Calculated properties

When VNi in P4/mmm is calculated with PET-OMat-S (machine-learned potential), the E_form is -0.19 eV per atom.

We ran r2SCAN-L on Zr3S2Se3Te in P3m1, #156 (remark: doubtful: it includes the strain energy of another functional's geometry) and found that its E_form is -1.49 eV per atom.

We ran MS-B86bl on Cu3Te2 in R32, #155 and found that its E_form is -0.02 eV per atom.

When Zn3Mg2Se4Te in R3m, #160 is calculated with vdW-DF-cx (remark: doubtful: it includes the strain energy of another functional's geometry), the E_form is -0.77 eV per atom.

When CdLuNO in Pmma is calculated with r2SCAN meta-GGA, the E_form is -1.66 eV per atom.

When VTiTaSi6 in Fmm2, #42 is calculated with HSE06 hybrid DFT, the E_form is -0.39 eV per atom.

When TaPt2S3TeSe2 in Cm is calculated with r2SCAN+D3(BJ), the E_form is -0.61 eV per atom.

When V2TiScP2 in I4mm, #107 is calculated with AM05 (remark: doubtful: it includes the strain energy of another functional's geometry), the E_form is -1.12 eV per atom.

We ran DFT (PBEsol) on Ga2ScLa2 in Immm, #71 and found that its E_form is -0.47 eV per atom.

We ran r2SCAN meta-GGA on Ga2SbSe4 in I4/m, #87 and found that its E_form is -0.44 eV per atom.

When GaLaAgCa in F-43m, #216 is calculated with r2SCAN meta-GGA, the E_form is -0.47 eV per atom.

We ran r2SCAN meta-GGA on WCo3AlCu in I4/mmm (remark: doubtful) and found that its E_form is -0.01 eV per atom.